Calculations on a Ga atom (neighbours O at 1.79, 1.86, 1.88 and 1.88 Å; nearest metal Zn at 2.83 Å; 2.54 Å from the defect) at interstitial H (charge 0; as H on metal; nearest metals Ga at 1.8 Å, Ga at 2.5 Å, Zn at 2.7 Å, Zn at 3.1 Å and Zn at 3.3 Å) in amorphous In-Ga-Zn oxide (In:Ga:Zn = 1:3:6) with HSE06 on r2SCAN geometries (remark: a learned potential made the glass; this method's Ga and In couplings were 30 to 70% too small in two measured radicals; the isotropic part lacks core polarization; this form is never the stable one in HSE06) yield a ⁶⁹Ga isotropic hyperfine coupling constant of -40.1 MHz, a ⁶⁹Ga hyperfine tensor principal component with the smallest absolute value of -38.8 MHz, a ⁶⁹Ga hyperfine principal value (intermediate in magnitude) of -40.2 MHz and a principal ⁶⁹Ga HFCC (largest in magnitude) of -41.3 MHz. Calculations on a Ga atom (neighbours O at 1.90, 1.92, 1.93, 2.05 and 2.12 Å; nearest metal Ga at 2.90 Å; 3.71 Å from the defect) at an O vacancy (charge +1; the missing O was bonded to 3 Ga; nearest metals Ga at 1.7 Å, Ga at 2.0 Å, Ga at 2.3 Å, Ga at 3.3 Å and Ga at 3.3 Å) in amorphous form of Ga₂O₃ with LAK on r2SCAN geometries (remark: not checked against measurements; a learned potential made the glass; the isotropic part lacks core polarization; this form is never the stable one in HSE06) yield a ⁶⁹Ga isotropic hyperfine coupling constant of 77.0 MHz, a ⁶⁹Ga hyperfine tensor principal component with the smallest absolute value of 75.0 MHz, a ⁶⁹Ga hyperfine principal value (intermediate in magnitude) of 75.5 MHz and a principal ⁶⁹Ga HFCC (largest in magnitude) of 80.5 MHz. Calculations on a Ga atom (neighbours O at 1.83, 1.85, 1.88 and 1.90 Å; nearest metal Ga at 3.05 Å; 4.72 Å from the defect) at an O vacancy (charge +1; the missing O was bonded to 3 Ga; nearest metals Ga at 1.7 Å, Ga at 1.9 Å, Ga at 2.3 Å, In at 3.5 Å and Ga at 3.7 Å) in amorphous oxide of In and Ga in the atomic ratio 1:5 with LAK on r2SCAN geometries (remark: not checked against measurements; a learned potential made the glass; the isotropic part lacks core polarization; this form is never the stable one in HSE06) yield a ⁶⁹Ga isotropic hyperfine coupling constant of 37.4 MHz, a ⁶⁹Ga hyperfine tensor principal component with the smallest absolute value of 34.7 MHz, a ⁶⁹Ga hyperfine principal value (intermediate in magnitude) of 34.9 MHz and a principal ⁶⁹Ga HFCC (largest in magnitude) of 42.5 MHz. With LAK on r2SCAN geometries, we obtain for a Ga atom (neighbours O at 1.81, 1.87 and 1.93 Å; nearest metal Zn at 3.01 Å; 1.92 Å from the defect) with the most spin in its sphere at an O vacancy (charge +1; the missing O was bonded to 2 Ga and 1 Zn; nearest metals Zn at 1.9 Å, Ga at 1.9 Å, Ga at 2.5 Å, Ga at 3.1 Å and Ga at 3.2 Å) in amorphous oxide of Ga and Zn in the atomic ratio 2:1 (remark: not checked against measurements; a learned potential made the glass; the isotropic part lacks core polarization; this form is never the stable one in HSE06) a ⁶⁹Ga isotropic hyperfine coupling constant of 1807 MHz, a ⁶⁹Ga hyperfine tensor principal component with the smallest absolute value of 1740 MHz, a ⁶⁹Ga hyperfine principal value (intermediate in magnitude) of 1743 MHz and a principal ⁶⁹Ga HFCC (largest in magnitude) of 1937 MHz. Calculations on a Ga atom (neighbours O at 1.80, 1.85, 1.88 and 1.97 Å; nearest metal Zn at 2.94 Å; 4.08 Å from the defect) at an O vacancy (charge +1; the missing O was bonded to 2 In, 1 Ga and 1 Zn; nearest metals Ga at 1.8 Å, Zn at 2.3 Å, In at 2.4 Å, In at 3.1 Å and Ga at 3.7 Å) in low-density amorphous structure of InGaZnO₄ at 5.24 grams per cubic centimetre with r2SCAN (remark: not checked against measurements; a learned potential made the glass; this method's Ga and In couplings were 30 to 70% too small in two measured radicals; the isotropic part lacks core polarization; this form is never the stable one in HSE06) yield a ⁶⁹Ga isotropic hyperfine coupling constant of 89.0 MHz, a ⁶⁹Ga hyperfine tensor principal component with the smallest absolute value of 84.0 MHz, a ⁶⁹Ga hyperfine principal value (intermediate in magnitude) of 85.0 MHz and a principal ⁶⁹Ga HFCC (largest in magnitude) of 98.0 MHz. Calculations on a Ga atom (neighbours O at 1.83, 1.85, 1.85 and 1.85 Å; nearest metal In at 2.99 Å; 2.72 Å from the defect) at interstitial H (charge 0; as H on metal; nearest metals Zn at 1.9 Å, Ga at 2.7 Å, Ga at 3.0 Å, Ga at 3.2 Å and Zn at 3.4 Å) in amorphous In-Ga-Zn oxide (In:Ga:Zn = 1:2:1) with HSE06 on r2SCAN geometries (remark: a learned potential made the glass; the structure isn't a minimum in HSE06; this method's Ga and In couplings were 30 to 70% too small in two measured radicals; the isotropic part lacks core polarization; this form is never the stable one in HSE06) yield a ⁶⁹Ga isotropic hyperfine coupling constant of -21.0 MHz, a ⁶⁹Ga hyperfine tensor principal component with the smallest absolute value of -18.9 MHz, a ⁶⁹Ga hyperfine principal value (intermediate in magnitude) of -21.8 MHz and a principal ⁶⁹Ga HFCC (largest in magnitude) of -22.4 MHz. Calculations on a Ga atom (neighbours O at 1.82, 1.83, 1.88 and 1.88 Å; nearest metal Ga at 3.01 Å; 4.22 Å from the defect) at an O vacancy (charge +1; the missing O was bonded to 2 Ga and 2 Zn; nearest metals Ga at 1.9 Å, Zn at 1.9 Å, Zn at 2.5 Å, Zn at 3.0 Å and Ga at 3.1 Å) in amorphous Ga-Zn oxide (Ga:Zn = 1:1) with HSE06 on r2SCAN geometries (remark: not checked against measurements; a learned potential made the glass; this method's Ga and In couplings were 30 to 70% too small in two measured radicals; the isotropic part lacks core polarization; this form is never the stable one in HSE06) yield a ⁶⁹Ga isotropic hyperfine coupling constant of 88.0 MHz, a ⁶⁹Ga hyperfine tensor principal component with the smallest absolute value of 83.0 MHz, a ⁶⁹Ga hyperfine principal value (intermediate in magnitude) of 84.0 MHz and a principal ⁶⁹Ga HFCC (largest in magnitude) of 96.0 MHz. Calculations on a Ga atom (neighbours O at 1.81, 1.85 and 1.89 Å; nearest metal Ga at 2.86 Å; 1.91 Å from the defect) with the most spin in its sphere at an O vacancy (charge +1; the missing O was bonded to 2 In and 1 Ga; nearest metals Ga at 1.9 Å, In at 2.1 Å, In at 2.7 Å, Ga at 3.5 Å and Ga at 3.5 Å) in amorphous In-Ga oxide (In:Ga = 1:2) with LAK on r2SCAN geometries (remark: not checked against measurements; a learned potential made the glass; the isotropic part lacks core polarization; this form is never the stable one in HSE06) yield a ⁶⁹Ga isotropic hyperfine coupling constant of 1263 MHz, a ⁶⁹Ga hyperfine tensor principal component with the smallest absolute value of 1200 MHz, a ⁶⁹Ga hyperfine principal value (intermediate in magnitude) of 1201 MHz and a principal ⁶⁹Ga HFCC (largest in magnitude) of 1388 MHz. With HSE06 on r2SCAN geometries, we obtain for a Ga atom (neighbours O at 1.85, 1.86, 1.86 and 1.90 Å; nearest metal In at 2.82 Å; 2.33 Å from the defect) at interstitial H (charge 0; as H on metal; nearest metals In at 2.3 Å, Ga at 2.3 Å, In at 2.4 Å, Ga at 2.4 Å and Ga at 2.9 Å) in amorphous In-Ga-Zn oxide (In:Ga:Zn = 2:2:1) (remark: a learned potential made the glass; this method's Ga and In couplings were 30 to 70% too small in two measured radicals; the isotropic part lacks core polarization; this form is never the stable one in HSE06) a ⁶⁹Ga isotropic hyperfine coupling constant of -65.2 MHz, a ⁶⁹Ga hyperfine tensor principal component with the smallest absolute value of -63.0 MHz, a ⁶⁹Ga hyperfine principal value (intermediate in magnitude) of -65.8 MHz and a principal ⁶⁹Ga HFCC (largest in magnitude) of -66.6 MHz. With HSE06 on r2SCAN geometries, we obtain for a Ga atom (neighbours O at 1.81, 1.83, 1.86 and 1.91 Å; nearest metal Zn at 2.91 Å; 3.21 Å from the defect) at interstitial H (charge 0; as H on metal; nearest metals Zn at 1.7 Å, Zn at 1.9 Å, Zn at 2.9 Å, Zn at 3.0 Å and Ga at 3.1 Å) in amorphous oxide of Ga and Zn in the atomic ratio 1:2 (remark: a learned potential made the glass; this method's Ga and In couplings were 30 to 70% too small in two measured radicals; the isotropic part lacks core polarization; this form is never the stable one in HSE06) a ⁶⁹Ga isotropic hyperfine coupling constant of -33.5 MHz, a ⁶⁹Ga hyperfine tensor principal component with the smallest absolute value of -31.8 MHz, a ⁶⁹Ga hyperfine principal value (intermediate in magnitude) of -34.1 MHz and a principal ⁶⁹Ga HFCC (largest in magnitude) of -34.7 MHz. With HSE06 on r2SCAN geometries, we obtain for a Ga atom (neighbours O at 1.84, 1.85, 1.88 and 1.94 Å; nearest metal Ga at 2.69 Å; 4.61 Å from the defect) at an O vacancy (charge +1; the missing O was bonded to 3 Ga; nearest metals Ga at 2.0 Å, Ga at 2.4 Å, Ga at 2.5 Å, Ga at 3.1 Å and Zn at 3.5 Å) in amorphous oxide of Ga and Zn in the atomic ratio 5:1 (remark: not checked against measurements; a learned potential made the glass; this method's Ga and In couplings were 30 to 70% too small in two measured radicals; the isotropic part lacks core polarization; this form is never the stable one in HSE06) a ⁶⁹Ga isotropic hyperfine coupling constant of 68.7 MHz, a ⁶⁹Ga hyperfine tensor principal component with the smallest absolute value of 66.4 MHz, a ⁶⁹Ga hyperfine principal value (intermediate in magnitude) of 66.9 MHz and a principal ⁶⁹Ga HFCC (largest in magnitude) of 72.8 MHz. With HSE06 on r2SCAN geometries, we obtain for a Ga atom (neighbours O at 1.82, 1.87 and 1.89 Å; nearest metal Ga at 2.97 Å; 1.66 Å from the defect) with the most spin in its sphere at an O vacancy (charge +1; the missing O was bonded to 3 Ga and 1 Zn; nearest metals Ga at 1.7 Å, Ga at 2.0 Å, Ga at 2.4 Å, Zn at 2.6 Å and Ga at 3.6 Å) in amorphous In-Ga-Zn-O (In:Ga:Zn = 1:4:1) (remark: not checked against measurements; a learned potential made the glass; this method's Ga and In couplings were 30 to 70% too small in two measured radicals; the isotropic part lacks core polarization; this form is never the stable one in HSE06) a ⁶⁹Ga isotropic hyperfine coupling constant of 1797 MHz, a ⁶⁹Ga hyperfine tensor principal component with the smallest absolute value of 1725 MHz, a ⁶⁹Ga hyperfine principal value (intermediate in magnitude) of 1731 MHz and a principal ⁶⁹Ga HFCC (largest in magnitude) of 1934 MHz. With HSE06 on r2SCAN geometries, we obtain for a Ga atom (neighbours O at 1.85, 1.88, 1.90, 2.00 and 2.25 Å; nearest metal Zn at 2.88 Å; 3.88 Å from the defect) at an O vacancy (charge +1; the missing O was bonded to 3 Ga; nearest metals Ga at 1.7 Å, Ga at 1.9 Å, Ga at 2.2 Å, Ga at 3.4 Å and Ga at 3.5 Å) in amorphous In-Ga-Zn-O (In:Ga:Zn = 1:3:2) (remark: not checked against measurements; a learned potential made the glass; this method's Ga and In couplings were 30 to 70% too small in two measured radicals; the isotropic part lacks core polarization; this form is never the stable one in HSE06) a ⁶⁹Ga isotropic hyperfine coupling constant of 16.3 MHz, a ⁶⁹Ga hyperfine tensor principal component with the smallest absolute value of 15.4 MHz, a ⁶⁹Ga hyperfine principal value (intermediate in magnitude) of 15.7 MHz and a principal ⁶⁹Ga HFCC (largest in magnitude) of 17.6 MHz. With LAK on r2SCAN geometries, we obtain for a Ga atom (neighbours O at 1.80, 1.85 and 1.86 Å; H at 1.63 Å; nearest metal Ga at 3.07 Å; 1.63 Å from the defect) at an O vacancy holding one H (charge 0; as H on metal; the missing O was bonded to 1 In and 2 Ga; nearest metals Ga at 1.9 Å, In at 1.9 Å, Ga at 2.1 Å, Ga at 3.1 Å and Ga at 3.6 Å) in amorphous In-Ga-Zn-O (In:Ga:Zn = 2:3:1) (remark: not checked against measurements; a learned potential made the glass; the isotropic part lacks core polarization; this form is never the stable one in HSE06) a ⁶⁹Ga isotropic hyperfine coupling constant of 687 MHz, a ⁶⁹Ga hyperfine tensor principal component with the smallest absolute value of 653 MHz, a ⁶⁹Ga hyperfine principal value (intermediate in magnitude) of 654 MHz and a principal ⁶⁹Ga HFCC (largest in magnitude) of 753 MHz. Calculations on a Ga atom (neighbours O at 1.83, 1.94, 2.04 and 2.10 Å; nearest metal Ga at 2.71 Å; 1.73 Å from the defect) with the most spin in its sphere at an O vacancy (charge +1; the missing O was bonded to 1 In and 2 Ga; nearest metals Ga at 1.7 Å, Ga at 1.7 Å, In at 2.6 Å, In at 3.6 Å and In at 3.9 Å) in amorphous oxide of In and Ga in the atomic ratio 1:1 with HSE06 on r2SCAN geometries (remark: not checked against measurements; a learned potential made the glass; this method's Ga and In couplings were 30 to 70% too small in two measured radicals; the isotropic part lacks core polarization; this form is never the stable one in HSE06) yield a ⁶⁹Ga isotropic hyperfine coupling constant of 1399 MHz, a ⁶⁹Ga hyperfine tensor principal component with the smallest absolute value of 1340 MHz, a ⁶⁹Ga hyperfine principal value (intermediate in magnitude) of 1342 MHz and a principal ⁶⁹Ga HFCC (largest in magnitude) of 1516 MHz. With HSE06 on r2SCAN geometries, we obtain for a Ga atom (neighbours O at 1.82, 1.83 and 1.88 Å; nearest metal Ga at 2.98 Å; 2.65 Å from the defect) with the most spin in its sphere at an O vacancy holding one H (charge 0; as H on metal; the missing O was bonded to 3 In and 1 Ga; nearest metals In at 2.1 Å, In at 2.4 Å, Ga at 2.6 Å, In at 3.0 Å and In at 3.0 Å) in amorphous In-Ga-Zn oxide (In:Ga:Zn = 4:1:1) (remark: not checked against measurements; a learned potential made the glass; this method's Ga and In couplings were 30 to 70% too small in two measured radicals; the isotropic part lacks core polarization; this form is never the stable one in HSE06) a ⁶⁹Ga isotropic hyperfine coupling constant of 1811 MHz, a ⁶⁹Ga hyperfine tensor principal component with the smallest absolute value of 1733 MHz, a ⁶⁹Ga hyperfine principal value (intermediate in magnitude) of 1735 MHz and a principal ⁶⁹Ga HFCC (largest in magnitude) of 1965 MHz. Calculations on a Ga atom (neighbours O at 1.83, 1.84 and 1.86 Å; nearest metal In at 3.04 Å; 1.63 Å from the defect) with the most spin in its sphere at an O vacancy (charge +1; the missing O was bonded to 2 Ga and 1 Zn; nearest metals Ga at 1.6 Å, Ga at 1.9 Å, Zn at 2.1 Å, Zn at 3.0 Å and In at 3.2 Å) in amorphous In-Ga-Zn-O (In:Ga:Zn = 2:1:2) with HSE06 on r2SCAN geometries (remark: not checked against measurements; a learned potential made the glass; this method's Ga and In couplings were 30 to 70% too small in two measured radicals; the isotropic part lacks core polarization; this form is never the stable one in HSE06) yield a ⁶⁹Ga isotropic hyperfine coupling constant of 974 MHz, a ⁶⁹Ga hyperfine tensor principal component with the smallest absolute value of 917 MHz, a ⁶⁹Ga hyperfine principal value (intermediate in magnitude) of 921 MHz and a principal ⁶⁹Ga HFCC (largest in magnitude) of 1084 MHz.